DFT results

When ordered Zn0.5Cd0.5Sn2O3 (Pm) (under 2.5 GPa) is calculated with HSE06 hybrid DFT, the theoretical E_g is 0.71 eV.
We ran DFT (PBEsol) on Ag5Eu4Sr (P4/mmm) and found that its theoretical E_g is 0.00 eV.